transition-state theory on optB88-vdW//r2SCAN+rVV10 gives tetrakis(dimethylamido)zirconium adsorbed on a full inhibitor layer of acetic acid (bound by AcOH → C2H3O2* + ½ H2; 7.4 per nm²), less one molecule per cell, on bare W(110) slab (lateral cell area 1.48 nm², under 10 Pa of gas) (remark: not checked against measurements; with estimated vibrations) a log10 of the equilibrium fractional coverage by the intact molecule, ignoring reactions (250 °C) of -8.9.
transition-state theory on r2SCAN+rVV10 predicts that tetraisopropoxohafnium adsorbed on amorphous Si<sub>3</sub>N<sub>4</sub> surface with 4.3 NH<sub>2</sub> nm⁻² and 4.3 NH nm⁻² (lateral cell area 2.33 nm², under 10 Pa of gas) (remark: not checked against measurements; one patch of a glass that a learned potential made; the slab has a lower form) has a log10 of the equilibrium fractional coverage by the intact molecule, ignoring reactions (250 °C) of -0.5.
transition-state theory on HSE06-D3(BJ)//r2SCAN+rVV10 gives Mo(CO)6 adsorbed on a full inhibitor layer of butyl(dimethylamino)dimethylsilane (bound by SiMe2(nBu)(NMe2) + H* → SiC6H15* + C2H7N; 2.7 per nm²), less one molecule per cell, on a-Al<sub>2</sub>O<sub>3</sub> with a surface OH coverage of 7.2 per nm² (lateral cell area 1.11 nm², under 10 Pa of gas) (remark: not checked against measurements; one patch of a glass that a learned potential made; the reference layer relaxed to a lower form; the slab has a lower form; with estimated vibrations) a log10 of the equilibrium fractional coverage by the intact molecule, ignoring reactions (250 °C) of -8.1.
transition-state theory on r2SCAN+rVV10 gives (cyclopentadienyl)tris(dimethylamido)hafnium adsorbed on a full inhibitor layer of (dimethylamino)trimethylsilane (bound by SiMe3(NMe2) + H* → SiC3H9* + C2H7N; 2.8 per nm²), less one molecule per cell, on a-SiO<sub>2</sub> with a surface OH coverage of 4.1 per nm² (lateral cell area 1.45 nm², under 10 Pa of gas) (remark: not checked against measurements; one patch of a glass that a learned potential made; the slab has a lower form; with estimated vibrations) a log10 of the equilibrium fractional coverage by the intact molecule, ignoring reactions (250 °C) of -8.7.
transition-state theory on r2SCAN+rVV10 predicts that MoOCl4 adsorbed on a full inhibitor layer of acetic acid (bound by AcOH → C2H3O2* + ½ H2; 5.6 per nm²) on bare TiN(100) (1.78 nm² cell, gas at 10 Pa) (remark: not checked against measurements; each molecule is taken to wait as the bound ion; the adsorbed precursor is ionized, so this holds only at about one per cell; with estimated vibrations) has a log10 of the equilibrium fractional coverage by the intact molecule, ignoring reactions (400 °C) of 0.0.
transition-state theory on HSE06-D3(BJ)//r2SCAN+rVV10 predicts that Hf(NO3)4 adsorbed on a-HfO<sub>2</sub> with a surface OH coverage of 6.7 per nm² (lateral cell area 1.19 nm², under 10 Pa of gas) (remark: not checked against measurements; a lower, reacted state exists; one patch of a glass that a learned potential made) has a log10 of the equilibrium fractional coverage by the intact molecule, ignoring reactions (250 °C) of 0.0.
transition-state theory on r2SCAN+rVV10 predicts that RuO4 adsorbed on a full inhibitor layer of pyrrole (bound by pyrrole → C4H4N* + ½ H2; 4.0 per nm²), less one molecule per cell, on bare Cu(111) slab (lateral cell area 1.48 nm², under 10 Pa of gas) (remark: not checked against measurements; with estimated vibrations) has a log10 of the equilibrium fractional coverage by the intact molecule, ignoring reactions (250 °C) of 0.0.
transition-state theory on optB88-vdW//r2SCAN+rVV10 predicts that bis(ethylcyclopentadienyl)ruthenium adsorbed on a full inhibitor layer of trimethoxy(propyl)silane (bound by Si(nPr)(OMe)3 → SiC6H15O3* + ½ H2; 1.9 per nm²) on bare Ru(0001) slab (lateral cell area 1.57 nm², under 10 Pa of gas) (remark: not checked against measurements; with estimated vibrations) has a log10 of the equilibrium fractional coverage by the intact molecule, ignoring reactions (250 °C) of -4.8.
transition-state theory on r2SCAN+rVV10 gives HfCl4 adsorbed on a full inhibitor layer of aniline (bound by aniline → C6H6N* + ½ H2; 4.3 per nm²), less one molecule per cell, on clean NiAl(110) (lateral cell area 0.92 nm², under 10 Pa of gas) (remark: not checked against measurements; with estimated vibrations) a log10 of the equilibrium fractional coverage by the intact molecule, ignoring reactions (250 °C) of -7.1.
transition-state theory on rev-vdW-DF2//r2SCAN+rVV10 predicts that tricarbonyl(cycloheptatriene)molybdenum adsorbed on bare Mo(110) slab (lateral cell area 1.12 nm², under 10 Pa of gas) (remark: this method missed its lab check on desorption; the adsorbed molecule has a nearly broken bond) has a log10 of the equilibrium fractional coverage by the intact molecule, ignoring reactions (250 °C) of 0.0.